Calculated properties

| Compound | Symmetry | Functional | Remark | Result | experiment |
|---|---|---|---|---|---|
| spinel MnFe2O4 | - | r²SCAN+U | - | calculated minimum direct band gap 1.03 eV | - |
| NdGa3(BO3)4 | R32, rhombohedral | HSE06 | 4f levels left out | calculated minimum direct band gap 6.83 eV | - |
| MnInAlS4 | R3m, rhombohedral | HSE06 | - | calculated minimum direct band gap 1.92 eV; calculated E_gap with SO coupling 1.79 eV | - |
| 4H-SiC | - | HSE06 | - | calculated minimum direct band gap 4.38 eV; density ρ 3.24 g/cm3; E_hull (compound itself excluded from the hull) -276 meV atom⁻¹ | density = 3.21 g/cm³ (4H); SiC (3C, F-43m): smallest direct gap = 6.0 eV (298 K) |
| Sr2GeO4 | I4/mmm, tetragonal | HSE06 | - | calculated minimum direct band gap 5.01 eV | - |
| Zn3In2O6 | R3m, rhombohedral | HSE06 | - | calculated minimum direct band gap 2.24 eV; calculated E_gap with SO coupling 2.23 eV | Zn3In2O6 (lamellar, wurtzite-type ZnO slabs interspersed with InO3 lamella, R-3m): band gap = 2.6 eV |
| TlScMo2O8 | P-3m1 | HSE06 | - | calculated minimum direct band gap 4.61 eV | - |
| BaLaMgRuO6 | Pc | HSE06 | - | calculated minimum direct band gap 2.70 eV | - |
| BaBi2O4 | C2/m, monoclinic | HSE06 | - | calculated minimum direct band gap 3.74 eV | - |
| LT-ZrMo2O8 | - | HSE06 | - | calculated minimum direct band gap 4.76 eV | - |
| Sr7W4O19 | C2/m, monoclinic | r²SCAN+rVV10 | - | calculated minimum direct band gap 3.23 eV | - |
| stannite Cu2CdGeTe4 | - | HSE06 | - | calculated minimum direct band gap 0.75 eV; calculated E_gap with SO coupling 0.51 eV; density ρ 5.91 g/cm3; E_hull (compound itself excluded from the hull) -5 meV atom⁻¹ | density = 6.05 g/cm³ (tetragonal) |
| BaInGeF | P3m1, trigonal | HSE06 | - | calculated minimum direct band gap 0.77 eV; calculated E_gap with SO coupling 0.65 eV; density ρ 5.48 g/cm3; E_hull (compound itself excluded from the hull) 141 meV atom⁻¹ | - |
| Ga2GeTe | I-42d, tetragonal | r²SCAN+rVV10 | - | calculated minimum direct band gap 0.78 eV | - |
| wurtzite LiBr | P63mc | HSE06 | - | calculated minimum direct band gap 6.15 eV | LiBr (NaCl structure, Fm-3m): band gap = 7.6 eV |
| Na2CdGeO4 | I-4, tetragonal | r2SCAN | - | calculated minimum direct band gap 2.91 eV | - |